First-principles data

[rev-vdW-DF2] ZnAuCa₄ (P4/mmm, No. 123): density of states within about 0.2 eV of the Fermi level = 0.845 states/eV per atom